crystal & space group & method & remark & compression modulus [GPa] \\
\hline
Ti2Co2NiSi4 & P-3m1 & PET-OMat-S (machine-learned potential) & - & 153 \\
SrMn2F6 & C2/m & CHGNet 0.3.0 (machine-learned potential) & not the ground state & 39 \\
Ni₃GeSe₄ & I-42m & MACE-MPA-0 (machine-learned potential) & - & 75 \\
Hf₃ZrSi₈ & Cm & PBEsol & - & 138 \\
LaFeCoB2 & I-4m2 & r2SCAN & - & 140 \\
TaTiMoPt & I4/mmm & EAM (force field) & - & 190 \\
Ca₃FeN₃ & Cmcm & PBEsol & - & 88 \\
La₂ScInO₆ & P2₁/c & MACE-MPA-0 (machine-learned potential) & - & 149 \\